Calculated properties

When SrCaCo(PO4)2 (space group P-1) is calculated with r2SCAN+U, the magnetic moment per atom is 0.00 Bohr magnetons per atom. When WBe8Ge4Si3P16 (space group I-4) is calculated with r²SCAN (remark: the magnetic order is undecided), the magnetic moment per atom is 0.06 Bohr magnetons per atom. When Sr2SBr2 (space group P-3m1) is calculated with r2SCAN+rVV10, the magnetic moment per atom is 0.00 Bohr magnetons per atom. We ran r²SCAN on Ta3VCr7Al (space group P3m1) and found that its magnetic moment per atom is 0.00 Bohr magnetons per atom. When ζ-Ti4N3 is calculated with r²SCAN (remark: the magnetic order is undecided), the magnetic moment per atom is 0.11 Bohr magnetons per atom. We ran r²SCAN on Ba4Ir2O9 (space group P-3m1) (remark: the magnetic order is undecided) and found that its magnetic moment per atom is 0.27 Bohr magnetons per atom. When Y2ScN3 (space group C2/c) is calculated with HSE, the magnetic moment per atom is 0.00 Bohr magnetons per atom. When Y3BiO (space group Pm-3m) is calculated with r2SCAN+rVV10 (remark: the magnetic order is undecided), the magnetic moment per atom is 0.17 Bohr magnetons per atom. We ran r2SCAN+rVV10 on SrAlSiN3 (space group P21) and found that its magnetic moment per atom is 0.00 Bohr magnetons per atom. We ran r2SCANh on Mg8Zn7GeSi16As32 (space group I-4) and found that its magnetic moment per atom is 0.00 Bohr magnetons per atom. We ran HSE on Ag2ZnSiSe4 (space group Pc) and found that its magnetic moment per atom is 0.00 Bohr magnetons per atom. We ran r2SCAN+D4 on silicon monotelluride (space group Cmc21) and found that its magnetic moment per atom is 0.00 Bohr magnetons per atom. When Na3SbSe3 (space group P213) is calculated with r2SCAN+rVV10, the magnetic moment per atom is 0.00 Bohr magnetons per atom. We ran r2SCAN+U on Rb2Tl2V2O7 (space group P-3m1) and found that its magnetic moment per atom is 0.00 Bohr magnetons per atom. We ran r²SCAN on Cs3Sr2Br7 (space group I4/mmm) and found that its magnetic moment per atom is 0.00 Bohr magnetons per atom. When Sc6CoBi2 (space group P-62m) is calculated with r2SCAN+rVV10, the magnetic moment per atom is 0.36 Bohr magnetons per atom. We ran r2SCAN+rVV10 on calcium zinc oxysulfide (space group P63mc) and found that its magnetic moment per atom is 0.00 Bohr magnetons per atom. We ran r²SCAN on TaN2 (space group Pcca) and found that its magnetic moment per atom is 0.00 Bohr magnetons per atom. We ran r²SCAN on GdIr3B2 (space group P6/mmm) (remark: the magnetic order is undecided) and found that its magnetic moment per atom is 1.22 Bohr magnetons per atom. When MgCd4O5 (space group I-4) is calculated with r²SCAN, the magnetic moment per atom is 0.00 Bohr magnetons per atom. When Pd5InGe (space group P4/mmm) is calculated with r²SCAN, the magnetic moment per atom is 0.00 Bohr magnetons per atom. We ran r²SCAN on Ca2YSbO6 (space group P21/c) and found that its magnetic moment per atom is 0.00 Bohr magnetons per atom. We ran r²SCAN on Rb3SiO3(NH2) (space group P-1) and found that its magnetic moment per atom is 0.00 Bohr magnetons per atom. When Cu2InSe2S (space group C2/m) is calculated with HSE, the magnetic moment per atom is 0.00 Bohr magnetons per atom. We ran r²SCAN on Ti2W (space group P-3m1) and found that its magnetic moment per atom is 0.00 Bohr magnetons per atom. We ran r2SCAN+rVV10 on Nd(HCO2)3 (space group R3m) (remark: 4f moments left out) and found that its magnetic moment per atom is 0.00 Bohr magnetons per atom. We ran r2SCAN+rVV10 on CaMg4Zn2 (space group Cmmm) and found that its magnetic moment per atom is 0.00 Bohr magnetons per atom. When TiNb4Mo3 (space group Pmmm) is calculated with revTPSS, the magnetic moment per atom is 0.00 Bohr magnetons per atom. When LiSi2N3 (space group Cmc21) is calculated with r²SCAN, the magnetic moment per atom is 0.00 Bohr magnetons per atom. When scheelite lutetium vanadate is calculated with r2SCAN+rVV10, the magnetic moment per atom is 0.00 Bohr magnetons per atom. When Ga8Nb7PO32 (space group Cm) is calculated with r2SCANh, the magnetic moment per atom is 0.00 Bohr magnetons per atom. We ran HSE on CaY2S4 (space group Pnma) and found that its magnetic moment per atom is 0.00 Bohr magnetons per atom.